DFT results

When cubic TcSc3 in Fm-3m, No. 225 is calculated with r²SCAN, the ΔEf is -0.01 eV per atom.

We ran r²SCAN on AlV4C3 MAX phase and found that its ΔEf is -0.61 eV per atom.

When Li4Sr3Si2N6 in C2/m is calculated with r²SCAN, the ΔEf is -1.07 eV per atom.

When YSCl in Pmmn is calculated with r2SCAN+rVV10, the ΔEf is -2.55 eV per atom.